Simulation summary

We ran PBE on Zn2Ge2As3P (space group C2) (remark: doubtful: the gap is so narrow that the bands may be inverted) and found that its conduction-band effective mass is 0.02 m_0.

When the (11-20) SrPbTe2 surface (space group R-3m) (7.1 Å slab) is calculated with PBE, the average nearest-neighbor distance is 3.252 angstrom, the vertical distance between the film's topmost and bottommost nuclei is 4.692 angstrom and the shortest interatomic distance is 3.134 angstrom.

When a sheet of Sn2SSe3 (space group P21/m) (1 layer) is calculated with r2SCAN+D3(BJ), the E_form is -0.4 eV/atom.

When Ge3Sn2SiN8 (space group Pm) is calculated with PBEsol, the conduction-band effective mass is 0.23 m_0.

In experiments on bulk Al2Cu (Al2Cu type, I4/mcm), the band gap is 0 eV (a metal, no gap). We ran PBEsol on the (001) surface of Al2Cu (space group P2/m) (13.2 Å film) and found that its calculated band-gap energy is 0.0 eV.

We ran PBEsol on zirconium incorporated on the tungsten sublattice (ZrW) in TaWMoN3 (space group P3m1) (1 out of 4) and found that its substitution energy E_sub is -3.5 eV.

We ran PBE+D3(BJ) on a two-dimensional crystal of In4Te3S (remark: doubtful) and found that its ionization potential is 5.1 eV.

We ran PET-MAD-S 1.6 (machine-learned potential) on the (100) surface of GeSi5 (space group Imm2) (3.9 Å film, hydrogen-capped) and found that its E_surf with the bulk solid and H2 molecules as reference states is 0.261 J/m^2.